{"formula": "PdWP2(10-10)", "sg": "P63/mmc, #194", "case": "11.8 Å film", "xc": "r²SCAN", "avg. NN distance rNN [Å]": 2.426, "film thickness t from the outermost nuclear positions [Å]": 11.14, "shortest interatomic distance [Å]": 2.390}
{"formula": "BaMgSi(010)", "sg": "Pnma, #62", "case": "11.9 Å film", "xc": "PBEsol", "avg. NN distance rNN [Å]": 2.912, "film thickness t from the outermost nuclear positions [Å]": 9.671, "shortest interatomic distance [Å]": 2.685}